Calculated properties

r²SCAN+rVV10 predicts that rhombohedral Tl3AsS3 in R3m, rhombohedral has a density of 7.05 g/cm³, an E_hull (compound itself excluded from the hull) of -26 meV/atom and an E_coh of 3.16 eV per atom. As measured, it has a density of 7.04 g/cm³ (ellisite, X-ray density, X-ray diffraction). r2SCAN gives tetragonal Al2Au2Sr in P4/nmm, tetragonal a density of 8.37 g/cm³, an E_hull (compound itself excluded from the hull) of 8 meV/atom, an E_coh of 3.86 eV per atom and an electronic DOS g(EF) of 0.44 per eV per atom. r²SCAN+U predicts that monoclinic W2Y2O7 in C2/m, monoclinic has a density of 7.98 g/cm³ and an E_hull (compound itself excluded from the hull) of 52 meV/atom. r2SCAN gives tetragonal Fe8Si in I4/mmm, tetragonal a density of 7.55 g/cm³, an E_hull (compound itself excluded from the hull) of 40 meV/atom, an E_coh of 4.74 eV per atom and an electronic DOS g(EF) of 0.72 per eV per atom.